DFT (PBEsol) predicts that monoclinic Zn2SiGeN4 (Pc) (+1% biaxial strain in the (001) plane) has a longest Zn bond length in the first coordination shell of 2.055 Å and a lattice strain Δd/d0 of the (001) planes of -0.679 %.

DFT (r2SCAN) predicts that Cs2ZnBr4 (Pnma) has a longest Zn bond length in the first coordination shell of 2.416 Å.

DFT (PBEsol) predicts that monoclinic ZnMnS2 (Cm) (-2% biaxial strain in the (010) plane) has a longest Zn bond length in the first coordination shell of 2.314 Å and a lattice strain Δd/d0 of the (010) planes of 1.962 %.

DFT (PBE) gives orthorhombic ZnBa2S3 (Pnma) (-1% biaxial strain in the (001) plane) a longest Zn bond length in the first coordination shell of 2.469 Å and a lattice strain Δd/d0 of the (001) planes of 0.764 %.

DFT (PBE) gives orthorhombic Zn5Pt3 (Pmm2) (+1.5% biaxial strain in the (001) plane) a longest Zn bond length in the first coordination shell of 2.927 Å and a lattice strain Δd/d0 of the (001) planes of -1.397 %.

DFT (PBE) predicts that monoclinic ZnMgO2 (Pm) (-1% biaxial strain in the (010) plane) has a longest Zn bond length in the first coordination shell of 2.022 Å and a lattice strain Δd/d0 of the (010) planes of 1.024 %.

DFT (PBEsol) gives monoclinic ZnSiO3 (C2/m) (-0.75% uniaxial strain along [010]) a longest Zn bond length in the first coordination shell of 2.002 Å and an average transverse strain of 0.157 %.

DFT (PBE) gives MgCd3Zn3O7 (Cm) (+1.6% uniaxial strain along [001]) a longest Zn bond length in the first coordination shell of 2.035 Å and an average transverse strain of -0.499 %.

DFT (r2SCAN) gives orthorhombic HgZnMg2STe3 (Pmm2) (+1% biaxial strain in the (001) plane) a longest Zn bond length in the first coordination shell of 2.638 Å and a lattice strain Δd/d0 of the (001) planes of -1.398 %.

DFT (r2SCAN) gives orthorhombic Zn4CdSSe4 (Imm2) a longest Zn bond length in the first coordination shell of 2.468 Å.

DFT (PBE) gives orthorhombic ZnCdSeTe (Pmm2) a longest Zn bond length in the first coordination shell of 2.663 Å.

DFT (PBEsol) predicts that monoclinic ZnCdMg2O4 (Pm) (-0.8% biaxial strain in the (001) plane) has a longest Zn bond length in the first coordination shell of 2.011 Å and a lattice strain Δd/d0 of the (001) planes of 0.881 %.